Calculated properties

| compound | space group | system | functional | remark | result |
|---|---|---|---|---|---|
| Ge3Nb5 (100) surface | I4/mcm, tetragonal | outermost layer Nb, subsurface Ge | DFT-r2SCAN | - | scalar surface stress ½ Tr f (positive if tensile) 2.5 N/m |
| Mg2SiSe4 | Pnma | Eu on Mg's site, site 4c at 0.23 0.25 0.49 | DFT-HSE06 | - | ε(+1/0) − Ev 0.52 eV; Ec − ε(+1/0) 2.54 eV |
| orthorhombic AgCl2Cs | - | H at an interstitial site (H_i) | DFT-HSE06 | - | ε(+1/-1) − Ev 2.12 eV; Ec − ε(+1/-1) 1.67 eV |
| Ga2GeTe | I-42d, tetragonal | Te self-interstitial (Te_i) | r2SCAN+rVV10 with HSE06 band edges | further charges may be stable | ZPL position for hole capture by a center of charge -2 0.94 eV; reorganization energy for hole capture by the q = -2 defect 0.26 eV; average vibrational quantum for hole capture by a center of charge -2 15 meV; Huang–Rhys factor S (lower bound, hole capture, q = -2) 17.5; ΔEb (classical, nonradiative hole capture, q = -2) 0.43 eV; luminescence band maximum for radiative capture of a hole by the defect with charge -2 0.68 eV |
| C6H4CuN5 | P-1 | (011) surface, ending in half a plane of H over H, from the bulk band edges | r2SCAN+rVV10 | - | ionization potential (IP) 4.1 eV |
| CaH2O7P2 | C2/c, monoclinic | S substituting for O (SO), Wyckoff position 4e at (0, 0.53, 0.25) | r2SCAN with HSE06 band edges | further charges may be stable | spectral width of the emission at T = 300 K (e⁻ capture, initial q = +1) 0.83 eV |
| La2O7Si2 | P1, triclinic | Mg substituting for La (MgLa), Wyckoff position 1a (0.06, 0.53, 0.48) | r2SCAN with HSE06 band edges | further charges may be stable | unpaired electron number in the q = 0 state 1; unpaired electron number in the q = -1 state 0.00 |
| Ga2Ru (010) surface | Fddd, orthorhombic | outermost layer Ga, subsurface Ru, from the bulk band edges | DFT-HSE06 | - | electron affinity χ 4.0 eV |
| BaMg2Bi2 | P-3m1 | self-trapped hole | r2SCAN+rVV10 | no self-trapped carrier was found | polaron stabilization energy 0.00 eV |
| CdHgTe2 | Pmn2_1, orthorhombic | Cd self-interstitial (Cd_i), in the growth environment that most promotes this defect | r2SCAN+rVV10 with HSE06 band edges | further charges may be stable | formation energy (charge +2, Fermi level at VBM) 0.64 eV; formation energy (charge +1, Fermi level at VBM) 1.09 eV |
| Hg3CdS4 | I-42m | In on Cd's site, in the growth that favours it most | r2SCAN+rVV10 with HSE06 band edges | Its formation energy is below zero at every Fermi level, so either the crystal takes up this defect in bulk, or a competing phase that would limit it isn't listed | formation energy (charge +1, Fermi level at VBM) -0.96 eV; formation energy (charge 0, Fermi level at VBM) -0.15 eV |
| Ba2GaTe5Y | Cmc2_1, orthorhombic | Si substituting for Ga (SiGa) | r2SCAN+rVV10 with HSE06 band edges | further charges may be stable | ε(+1/0) − Ev 0.68 eV; Ec − ε(+1/0) 0.40 eV |
| Mg7Sn (101) surface | I4/mmm, tetragonal | outermost layer half a layer of Sn, subsurface Mg | DFT-r2SCAN | - | scalar surface stress ½ Tr f (positive if tensile) 0.8 N/m |
| alpha-Al2O3 | - | C–C defect pair (CAl–CAl) | PBE0 | the host may rearrange around C_Al–C_Al(0); C_Al–C_Al(0) may not be converged | ε(+2/0) − Ev 3.20 eV; ε(0/-2) − Ev 5.77 eV |
| AlxIr1−xF3 (x = 0.25) | R-3c, rhombohedral | disordered solid solution | DFT-r2SCAN | - | mixing energy 21.1 meV per atom; interaction parameter of mixing Ω_mix 0.451 eV per shared site; mass per unit volume 7.38 g/cm^3; excess volume relative to Vegard's law -0.5 % |
| Nd2US5 | Pnma | (001) surface, ending in S over 3 S | DFT-r2SCAN | 4f moments left out | atom-projected moment m of the U atoms closest to the surface 1.81 Bohr magnetons |
| La2O9Se3 | Pnma, orthorhombic | Mg substituting for La (MgLa) | DD-RSH-CAM | - | ε(+1/-1) − Ev 1.77 eV; Ec − ε(+1/-1) 4.80 eV |
| CaTa4O11 | P6322 | (11-20) surface, ending in 2 O over half a plane of O, 2 Ta, 2 O, Ta and 2 O, from the bulk band edges | DFT-HSE06 | - | electron affinity χ 3.8 eV |
| cassiterite (O2Sn) | - | Sb–vacancy defect pair (SbSn–VSn) | DFT-HSE06 | Sb_Sn–v_Sn can rearrange into a lower defect; v_Sn(-4) may not be converged; v_Sn can rearrange into a lower defect | pair binding energy for EF at the CBM (positive = bound) 1.98 eV |
| SbSe2 | C2/m | F on Se's site, site 4i at 0.35 0 0.4, in the growth that favours it most | r2SCAN+rVV10 with HSE06 band edges | - | formation energy (charge +1, Fermi level at VBM) 0.06 eV; formation energy (charge -1, Fermi level at VBM) 2.18 eV |
| Pb0.5La0.5S | Fm-3m | random alloy | r2SCAN+rVV10 | - | mixing energy 54.5 meV per atom; interaction parameter of mixing Ω_mix 0.436 eV per shared site; mass per unit volume 6.36 g/cm^3; excess volume relative to Vegard's law 4.2 % |
| BCaN3Sr2 | P4/mmm, tetragonal | vacant N site (VN), 1a (0, 0, 0), allowed μi giving the lowest defect ΔHf | r2SCAN with HSE06 band edges | further charges may be stable | midgap formation energy -0.29 eV |
| hafnon (HfO4Si) | - | P–vacancy defect pair (PSi–VSi) | DFT-HSE06 | P_Si–v_Si(+1) can rearrange into a lower defect; P_Si–v_Si can rearrange into a lower defect; v_Si(+2) can rearrange into a lower defect; the host may rearrange around v_Si(+2); v_Si can rearrange into a lower defect | pair binding energy for EF at the VBM (positive = bound) -0.49 eV |
| Chevrel-phase BaMo6S8 (10-11) surface | - | outermost layer S, subsurface Mo | DFT-r2SCAN | - | WF 5.5 eV |